PBE+D3(BJ) predicts that Ga4N3P (space group P-6m2) has a formation energy of 0.3 eV/atom. WC predicts that LaAl6 (space group Pm-3m) (remark: doubtful: differences from other cells or methods may come from unequal k-meshes, smearings or other settings) has a density of states within about 0.2 eV of the Fermi level of 0.981 states/eV per atom. MACE-MPA-0 (machine-learned potential) predicts that RuCu4Al7 (space group Pmmm) has a volume of 16 Å³/atom. PBEsol gives MgZnSe2 (space group Imma) a formation energy of -0.8 eV/atom. PET-OMAD-S (machine-learned potential) gives Mg2Zn3O5 (space group Imm2) (under biaxial strain of -0.75% in the (001) plane) a volume of 12 Å³/atom. PBEsol gives Re4S5Se3 (space group Pm) (remark: doubtful: it includes the strain energy of another functional's geometry) a formation energy of -0.4 eV/atom. PBEsol gives KCs3BrICl2 (space group P4/mmm) (+1.5% shear strain between [001] and [100]) an energy relative to the unstrained cell of 0.105 meV/atom and a shear stress of 0.051 GPa. PBE0@PBE gives a two-dimensional (2D) nanosheet of molybdenum diselenide a calculated smallest direct gap of 2.738 eV. PBE predicts that PdCoB2 (space group Pmn21) (on the lattice of FeCoB2) has a density of states within about 0.2 eV of the Fermi level of 0.548 states/eV per atom. PBEsol gives BaPbZr2O6 (space group P4/mmm) (+1.5% uniaxial strain along [110]) a calculated band gap of 3.1 eV. AM05+U gives WHf3O8 (space group C2/m) a density of states within about 0.4 eV of the Fermi level of 0.523 states/eV per atom. PET-MAD-S 1.6 (machine-learned potential) predicts that ZrHfN2 (space group P4/mmm) has a bulk modulus of 218 GPa. WC gives a two-dimensional (2D) nanosheet of VSnSe4 (uniaxial strain of -1% in the sheet plane, transverse to the shortest primitive vector) (remark: doubtful) a spin polarisation near the Fermi level of 57.64 % and a largest spin moment on one atom of 1.112 μB. MACE-MPA-0 (machine-learned potential) predicts that CoCu3Al3 (space group Imm2) (under biaxial strain of +0.75% in the (100) plane) has a volume of 13 Å³/atom. optB88-vdW gives lithium formate monohydrate (LiCH3O3) (under biaxial strain of -0.5% in the (001) plane) a calculated band gap of 5.2 eV. MACE-MPA-0 (machine-learned potential) predicts that Co2PdPt (space group P21/m) has a volume of 14 Å³/atom. PBEsol gives LiHgC12 (space group P6/mmm) (remark: doubtful) a lattice constant c of 10.56 Å and a mean distance from the Hg site to its 12 nearest neighbours of 3.697 Å. GFN1-xTB (tight binding) predicts that B5NP4 (space group R3m) has a lowest optical phonon at the zone centre (negative if imaginary) of 140.9 cm⁻¹. LDA predicts that trigonal selenium (remark: doubtful: it includes the strain energy of another functional's geometry) has an energy relative to the P3221 structure of 0.03 meV/atom. PBE predicts that double perovskite barium magnesium tungstate (-4.5% strain along the [001] axis, no transverse cell relaxation) has an energy relative to the unstrained cell of 21.24 meV/atom and a uniaxial stress, positive in tension of -11.70 GPa. PBE gives CoZnO2 (space group P3m1) (NM calculation) (remark: doubtful: it includes the strain energy of another functional's geometry) an energy relative to the ferromagnetic start of 728.2 meV per Co atom. r2SCAN gives In3PSb2 (space group P3m1) (remark: doubtful: it includes the strain energy of another functional's geometry) a formation energy of -0.2 eV/atom. SevenNet-0 (machine-learned potential) gives CoAg2Cu (space group Pmm2) a volume of 15 Å³/atom. LDA gives GaAl2N3 (space group Immm) (uniaxial strain ε = -0.8% along [100]) an electron effective mass of 0.38 m_e. HSE06@PBE predicts that Hf2GeSiO8 (space group C2/m) has a calculated band gap of 3.6 eV. GFN1-xTB (tight binding) predicts that silicon (space group C2/m) has a bulk modulus of 73 GPa. In the lab, Si (Fd-3m) shows a bulk modulus of 99 GPa (experimental reference value). GW (G0W0@PBE) predicts that perovskite cesium calcium fluoride has a calculated smallest direct gap of 10.21 eV. PBE predicts that tetragonal perovskite barium titanate (remark: doubtful: it includes the strain energy of another functional's geometry) has a formation energy of -3.1 eV/atom. Measurements on BaTiO3 (P4mm) find a formation enthalpy of -1659.8 kJ/mol (298 K). GFN1-xTB (tight binding) gives GeSi2N4 (space group Pm) (remark: doubtful) an electron effective mass of 1.32 m_e. PET-MAD-S 1.6 (machine-learned potential) gives W3Mo (space group R-3m) (under biaxial strain of +3.6% in the (11-20) plane) an energy relative to the unstrained cell of 48.74 meV/atom and a mean in-plane stress, positive in tension of 13.01 GPa. rev-vdW-DF2 gives GeBi2Sb2Te7 (space group P3m1) a lattice constant a of 4.346 Å, a lattice constant c of 23.83 Å, a density of 6.931 g/cm³, a mean distance to the nearest neighbour of 3.055 Å, a shortest distance from Sb to its first shell of neighbours of 3.032 Å and a longest distance from Sb to its first shell of neighbours of 3.198 Å. r2SCAN predicts that Sr3Bi2O8 (space group R-3m) has a lowest optical phonon at the zone centre (negative if imaginary) of -123.1 cm⁻¹.